Crystal	Symmetry	Case	Theory	Remark	Result
GaBNAs	#187	-	HSE06+D3(BJ)	-	calculated band-gap energy 0.42 eV
CaZnGa	P63/mmc	at 0.5 GPa	r²SCAN	-	lowest zone-center optical phonon frequency (negative if imaginary) 48.14 cm⁻¹
TiNbRu	I4mm	-	GGA-PBEsol	without LO-TO splitting	highest Γ-point phonon frequency 308 cm⁻¹
RbKMg₂Sb₂	#99	-	GGA-PBEsol	-	lowest zone-center optical phonon frequency (negative if imaginary) 68.39 cm⁻¹
Co₉Cu₂Pd	#71	-	EAM (force field)	-	average volume per atom 11.6 Å3/atom
Al₃GaS₃Se₃	#146	-	r²SCAN	-	c13 48.75 GPa; c33 168.5 GPa; c44 38.43 GPa; Poisson's ratio from the Hill-averaged bulk and shear moduli 0.284; polycrystalline longitudinal elastic wave velocity vl 6.003 km/s; aggregate shear-wave velocity VS 3.296 km/s
CuInAl₃GaS₈	#160	-	HSE	-	calculated Eg (direct) 1.867 eV; hole effective mass (harmonic mean over directions) 0.748 mₑ
MgY₂F₈	#12	+1.5% uniaxial deformation along [010]	r²SCAN	-	unit-cell edge length a 9.403 angstrom; b lattice parameter 7.120 angstrom; lattice parameter c 4.529 angstrom; ρ 4.105 g/cc; mean nearest-neighbour distance 2.046 angstrom; shortest Mg nearest-neighbour distance 1.893 angstrom